Calculated properties

Within OFR2, SbAl3N2P2 [P3m1] is found to have an energy of formation of -0.47 eV per atom.
Within BLYP, Pb3Ag2Zn2P4 [P-3m1] (remark: doubtful: it includes the strain energy of another functional's geometry) is found to have an energy of formation of 0.06 eV per atom.
Within RPA@r²SCAN, tetragonal Ti$_{2}$NbAl [P4/mmm, tetragonal] is found to have an energy of formation of -0.21 eV per atom.
Within r2SCAN, Rh3Tl4 [R-3m] is found to have an energy of formation of 0.07 eV per atom.
orthorhombic Nb$_{6}$MoPd [Cmmm, orthorhombic] was studied in rVV10 (remark: doubtful: it includes the strain energy of another functional's geometry), where its energy of formation equals -0.10 eV per atom.
Within PBEsol, tetragonal SnPtS$_{4}$ [I4$_{1}$md, tetragonal] is found to have an energy of formation of -0.16 eV per atom.
tetragonal Fe$_{2}$Co$_{3}$Pt$_{2}$Ni [I$\bar{4}$m2, tetragonal] was studied in PET-OMat-S (machine-learned potential), where its energy of formation equals -0.12 eV per atom.
Within PET-OMat-S (machine-learned potential), trigonal CuNi$_{2}$InSb [P3m1, trigonal] is found to have an energy of formation of -0.11 eV per atom.
RuNi3Al4 [P4/mmm] was studied in r²SCAN+rVV10, where its energy of formation equals -0.71 eV per atom.
rhombohedral GaAl$_{2}$B$_{2}$Sb$_{5}$ [R3m, rhombohedral] was studied in r2SCAN, where its energy of formation equals 0.16 eV per atom.
Within PBEsol+D3(BJ), Au2ZnGa3 [Pn-3m] (remark: doubtful: it includes the strain energy of another functional's geometry) is found to have an energy of formation of -0.17 eV per atom.
Within PBEsol, tetragonal La$_{2}$Rh$_{4}$CoAs$_{3}$ [P$\bar{4}$m2, tetragonal] is found to have an energy of formation of -0.83 eV per atom.